| Formula | Space group | Method | Remark | Enthalpy of formation [eV/atom] |
|---|---|---|---|---|
| Y2LuScTa4O16 | C2, monoclinic | DFT-LDA | - | -3.63 |
| MgZn3Ge4O12 | C2 | GGA-PBEsol | - | -1.77 |
| HfMoN2 | P-6m2, hexagonal | GGA-PBEsol | - | -1.13 |
| LiGaS2 | R3m | PET-OMat-S+D3(BJ) (machine-learned potential) | - | -1.02 |
| Ba5Al9 | R-3m | GGA-PBE | - | -0.23 |
| ZrMoS4 | Pmma, orthorhombic | SevenNet-0 (machine-learned potential) | doubtful: it includes the strain energy of another functional's geometry | -1.03 |
| La3Pt3InGa2 | Amm2, orthorhombic | GGA-PBEsol | - | -1.01 |
| AlB3Sb4 | P-43m, cubic | GGA-PBEsol | - | 0.43 |